Al4NPAs2 (P-42m) / HSE06 / bulk modulus B 100 GPa
FrAlO2 (Fd-3m, #227) / PET-MAD-S 1.6+D3(BJ) (machine-learned potential) / bulk modulus B 113 GPa
CaSc3 (P-6m2, #187) / PBEsol / bulk modulus B 41 GPa
RhCu (P4/nmm, #129) / PBEsol / bulk modulus B 215 GPa
CaIn3Pd4 (Im-3m, #229) / PET-OMAD-S (machine-learned potential) / bulk modulus B 111 GPa
HfTiVN3 (P3m1, #156) / HSE06 / bulk modulus B 274 GPa
CrNbC2 (Pmm2, #25) / MACE-MPA-0 (machine-learned potential) / bulk modulus B 326 GPa
Ir2ZnSi (P4/mmm, #123) / HSE06 / bulk modulus B 234 GPa
K2InBiI4Br2 (P1, #1) / PET-OMat-S (machine-learned potential) / bulk modulus B 11 GPa
RbTlSe (R3m, #160) / LDA / bulk modulus B 21 GPa
CuCdI3 (C2/m) / r2SCAN+D3(BJ) / bulk modulus B 21 GPa
Rb2MgGeO4 (I-4) / PBEsol / bulk modulus B 58 GPa
La2AsTe (R-3m, #166) / SevenNet-l3i5 (machine-learned potential) / bulk modulus B 56 GPa
LiAg2Al3Te6 (P31m, #157) / PET-OMAD-S (machine-learned potential) / bulk modulus B 48 GPa
Ga2AlAs3 (P-3m1) / PBEsol / bulk modulus B 84 GPa
barium metatantalate (BaTa2O6) (Pbam, #55) / PBEsol / bulk modulus B 132 GPa